Computed values

With HSE06 ΔSCF on r2SCAN+rVV10 geometries, we obtain for a Hf atom (in C8H12HfNO2; bonded to N, 2 O and 5 C, and to O of the surface) of the adsorbed product of the step O-Hf(C5H5)(NMe2)2* + HCOOH → O-Hf(C5H5)(NMe2)(O2CH)* + HNMe2 (earlier: HfCp(NMe2)3 binds at O-H and loses NMe2 as HNMe2) on low-cristobalite SiO2 (101) facet terminated by single silanols at 4.9/nm² (surface coverage 0.61 nm⁻²) (remark: its lab check passed, but had no case like this; its calibration, in a metal, may not carry over; the product may have lower forms; less sure for a transition metal in a compound) a Hf 4f7/2 core-electron binding energy (CEBE) from the adsorbate-free substrate's vacuum level on a scale anchored to one measured line of 21.62 eV.
With LC-ωPBE-D3(BJ)/SMD//B3LYP-D4, we obtain for the solution-phase reaction H3PO4 + GeH2(OH)(SiH3) → H2O + P(O)(OH)2(OGeH2SiH3) (solvent: water) (undissociated solutes at 1 mol L⁻¹ in pure water, no explicit solvent molecules) (remark: checked against only a few measurements) a reaction free energy at 25 °C of -15.5 kJ mol⁻¹.